Computed values

Task: estimate the PBEsol on r2SCAN geometries result for Rh_i in amorphous Zn2SiO4 (q = +2, midgap Fermi level, mean over the most stable site in each supercell) (remark: not checked against measurements; a learned potential made the glass).
Answer: solution energy relative to bulk Rh 2.20 eV and solution energy relative to a free Rh atom -4.48 eV

Q: What does HSE06 on r2SCAN+rVV10 geometries give for h-BN-like ZnO with 25% Cd substitution on the cation sublattice, layers constrained to be planar (on a wurtzite-phase (0001) template at -3% epitaxial strain, single quasirandom Zn36Cd12O48 supercell) (remark: this method missed its lab check)?
A: The calculated band gap Eg (counting any defect levels) is 1.97 eV.